{"compound": "Al2O3 (amorphous, bare surface)", "system": "In atom (in C2H6In; bonded to 2 C, and to 2 O of the surface) of reacted InMe3 (split into C2H6In (on O) and CH3 (on Al)), surface coverage 0.90 nm⁻²", "method": "r2SCAN ΔSCF on r2SCAN+rVV10 geometries", "remark": "not checked against measurements; one small patch, and a learned potential made the glass; other products may be lower", "core-level In 3d5/2 binding-energy shift (relative to In bonded to 3 C in gaseous InMe3) [eV]": -0.04, "initial-state part of the In 3d5/2 shift (relative to In bonded to 3 C in gaseous InMe3) [eV]": 0.78, "final-state (screening) part of the In 3d5/2 shift (relative to In bonded to 3 C in gaseous InMe3) [eV]": -0.82}
{"compound": "bare In0.5Ga0.5As (110) substrate", "system": "surface In atom (bonded to 3 As, and to Cl of the adsorbate; 0.5 Å below the adsorbate-free surface's top heavy atom) beside intact adsorbed MoO2Cl2, surface coverage 0.69 nm⁻²", "method": "r2SCAN ΔSCF on r2SCAN+rVV10 geometries", "remark": "its lab check passed, but had no case like this; the alloy is an ordered stand-in", "core-level In 3d5/2 binding-energy shift (relative to the substrate's own line) [eV]": 0.20, "initial-state part of the In 3d5/2 shift (relative to the substrate's own line) [eV]": -0.02, "final-state (screening) part of the In 3d5/2 shift (relative to the substrate's own line) [eV]": 0.22}